r2SCAN meta-GGA run on CoNi7Si8 [P-1] finished: resistivity × MFP, worst axis = 20.2 ×10⁻¹⁶ Ω m²